Simulation summary

* NiAs-type SnCu: DFT (r2SCAN) width of the hyperbolic frequency range 0.00 eV, mean imaginary dielectric constant ε₂ due to interband transitions at wavelengths of 800 to 2500 nm 39